β-phase ZrF₄(-111), reaction Zr* + 4 F* + 4 C2H6(g) → Zr vacancy + Zr(C2H5)4(g) + 4 HF(g) at a top Zr atom (originally bonded to 6 F), in-plane supercell area: 1.80 nm2 by rev-vdW-DF2//r²SCAN+rVV10 (remark: r2SCAN+rVV10 missed its lab check on which materials etch) => overall reaction energy per atom removed 12.11 eV
bare CoO(100), reaction Co* + 2 HCl(g) + 2 PMe3(g) → Co vacancy holding 2 H + CoCl2(PMe3)2(g) at a top Co atom (originally bonded to 5 O), 1.42 nm² cell by r²SCAN+rVV10 (remark: not checked against measurements; a structure isn't fully relaxed; another spin state is close in energy) => overall reaction energy per atom removed -2.94 eV
SnF₄ (bulk) [I4/mmm], etch reaction SnF4(s) + 3 CF3COOH(g) → SnF(CF3COO)3(g) + 3 HF(g) by RPBE//r²SCAN+rVV10 (remark: only r2SCAN+rVV10 has a lab check's verdict) => overall reaction energy per atom removed 0.62 eV
InF3(01-12), reaction In* + 3 F* + DME(g) → In vacancy + InF3(DME)(g) (DME = 1,2-dimethoxyethane) at a top In atom (originally bonded to 6 F), 1.17 nm² cell by ωB97M-V//r²SCAN+rVV10 (remark: not checked against measurements) => overall reaction energy per atom removed 3.14 eV